First-principles data

compound, case, theory, remark, +2/+1 thermodynamic transition level with respect to the VBM of bixbyite In₂O₃ [eV]
complex of one oxygen vacancy and one added hydrogen atom near the boundary between an amorphous Al₂O₃ film and bixbyite-phase In₂O₃(001), 4.7 Å into the bixbyite In2O3 from interface 1, HSE06 hybrid DFT, one site in one model; a metastable level; the passivant doesn't stay bonded at the defect; this method missed its lab check, 1.49